First-principles data

Crystal	Space group	Case	Theory	Remark	Result	lab value
(40-43)-oriented Co surface	P6_3/mmc	unreconstructed, terrace ending in a close pair of planes, vicinal to (10-11), second lowest-energy edge termination in PBEsol, whose least coordinated atom is Co with 6 neighbours	r2SCAN+rVV10 on rescaled PBEsol geometries	not checked against measurements	work function 4.66 eV	Co (phase not stated): work function = 5 eV (typical literature value)
[Mn(C6H5O7)(OH)(H2O)4]²⁻ dissolved in water	-	distorted octahedral, sextet, ligand bound by 1 carboxyl O, protonated at alcohol O; ligand, in any protonation state: citrate	B3LYP-D4/C-PCM with no outer waters	-	O-H bond length of the most positive H 0.969 Å; zero-point energy 596.0 kJ/mol; coordination number of Mn 6	-